Calculated properties

DFT (PBEsol) run on ZrVSn (I4/mmm) finished: density of states within about 0.4 eV of the Fermi level = 0.729 states/eV per atom, highest zone-centre vibration of the computed cell = 278.2 cm⁻¹
PET-OMAD-S (machine-learned potential) run on AgScS2 (P3m1) (remark: without LO-TO splitting) finished: highest zone-center phonon frequency = 353 cm⁻¹
DFT-LDA run on AgHg2InS4 (I-42m) finished: volume = 24 Å³ per atom
HSE06+D3(BJ) run on Zr3S2Se4 (P-3m1), +2% biaxial strain in the (0001) plane, other dimensions held finished: calculated band gap = 0.9 eV
rigid-ion Morse (force field) run on Ca2Sc2O5 (P4/mmm) finished: lowest optical phonon at the zone centre (negative if imaginary) = -105.0 cm⁻¹
SevenNet-0 (machine-learned potential) run on CrPt2Ni2 (C2/m) (remark: not the ground state) finished: formation energy = -0.2 eV per atom
hybrid DFT (HSE06) run on MgCdS2 (I-42d) finished: calculated band gap = 3.2 eV
DFT (r2SCAN) run on Ba2AlNi3Ge4 (C222) (remark: doubtful: the cell and its end members may not have kept one structure) finished: energy of mixing from BaAl2Ge2 and BaNi2Ge2 in the I4/mmm structure = 34.55 meV/atom
DFT (PBEsol) run on La2YO3 (P-3m1) finished: volume = 15 Å³ per atom
DFT (PBEsol) run on ScPdGa5 (P4/mmm) finished: resistivity at 300 K = 16 μΩ cm
PET-OMat-S (machine-learned potential) run on Rb2NaLiZn2Se4 (C222) finished: shear modulus (Hill average) = 11.80 GPa, Young's modulus (Hill average) = 30.20 GPa, Poisson's ratio (Hill average) = 0.280, longitudinal speed of sound in a polycrystal = 3.095 km/s, transverse speed of sound in a polycrystal = 1.711 km/s, elastic Debye temperature = 189.9 K
HSE12s run on ZrTiGe (I4/mmm) finished: lowest optical phonon at the zone centre (negative if imaginary) = 119.9 cm⁻¹
AM05 run on Pt3Cd (Pm-3m) (remark: doubtful: differences from other cells or methods may come from unequal k-meshes, smearings or other settings; without LO-TO splitting) finished: highest zone-center phonon frequency = 197 cm⁻¹
OFR2 run on W3Ta (Pm-3n) finished: density of states within about 0.2 eV of the Fermi level = 0.723 states/eV per atom
DFT (PBEsol) run on NbIrCu4 (F-43m) finished: formation energy = -0.1 eV per atom
PET-OMat-S (machine-learned potential) run on LaPt5P (P4/mmm) finished: lowest optical phonon at the zone centre (negative if imaginary) = 53.95 cm⁻¹